Computed values

Crystal; Symmetry; System; Functional; Remark; Result
ordered Mg0.5Cd0.5Ge0.5Si0.5O3; R3; -; MACE-MPA-0 (machine-learned potential); -; average volume per atom 10.4 A^3/atom
ordered Mg0.625Zn0.375O; R3m; -; PET-OMAD-S+D3(BJ) (machine-learned potential); -; average volume per atom 9.3 A^3/atom
tin monoselenide; -; 2D form, strained +2.4% along both in-plane axes; DFT (r2SCAN); without LO-TO splitting; highest phonon wavenumber at q = 0 (without LO–TO splitting) 210 cm-1
SnWSeTe3; P3m1; at 1 GPa; DFT (r2SCAN); -; near-Fermi-level density of states (DOS, window half-width ≈ 0.2 eV) 0.380 states/eV per atom
NiAs-type platinum monobismuthide; -; under 3 GPa; rev-vdW-DF2; -; "near-Fermi-level density of states (DOS, window half-width ≈ 0.2 eV) 0.472 states/eV per atom; ⟨vF⟩ 8.830 10⁵ m/s"
ZnGa6SiN8; Pm; -; DFT (LDA); -; average volume per atom 11.2 A^3/atom
rock-salt TiN; Fm-3m; +1.5% uniaxial strain along [110]; DFT (LDA); -; lowest Γ-point phonon frequency excluding acoustic modes (imaginary reported as negative) 534.9 cm-1
Ga2AlAs3; P3m1; -; DFT-PBEsol; doubtful; density 4.752 g cm⁻³
AuNaO4Sc2; C2/m; -1.6% axial strain in the [100] direction; DFT-PBE; -; "longest Sc–neighbour distance in the first coordination sphere 2.202 Å; average transverse strain 0.545 %"
CuNiSe2; P3m1; +2% biaxial strain parallel to (0001), zero out-of-plane strain; DFT (r2SCAN); -; "near-Fermi-level density of states (DOS, window half-width ≈ 0.4 eV) 0.572 states/eV per atom; E(ε) − E(0) 8.440 meV per atom; mean in-plane stress (negative in compression) 3.707 GPa"
O9PbSr2Ti3; P4/mmm; biaxial ε∥ = +1%, (001) plane; DFT (r2SCAN); -; "unit-cell edge length a 3.961 Å; c 11.70 Å; density 6.065 g cm⁻³; average nearest-neighbor distance ⟨dNN⟩ 2.124 Å; shortest center-to-vertex distance in the Ti coordination polyhedron 1.941 Å; longest Ti–neighbour distance in the first coordination sphere 1.980 Å"
Na; Im-3m; -; TPSS; -; "near-Fermi-level density of states (DOS, window half-width ≈ 0.2 eV) 0.468 states/eV per atom; ⟨vF⟩ 10.67 10⁵ m/s"
PtSSe; -; 2D form; DFT-PBE; -; conduction band minimum below the vacuum level 4.48 eV
Au2Mn; I4/mmm; biaxial ε∥ = +1.6%, (001) plane; rSCAN; -; average volume per atom 17.0 A^3/atom
GeNi4S8; F-43m; -; PET-OMat-S (machine-learned potential); -; "isotropic shear modulus μ (Hill approximation) 18.64 GPa; VRH Young's modulus 50.58 GPa; c11 90.84 GPa; c12 33.24 GPa; c13 52.59 GPa; c33 72.00 GPa"
Fe2Ni2Pt; Cm; biaxial ε∥ = +1.5%, (001) plane; DFT-PBEsol; -; average volume per atom 11.9 A^3/atom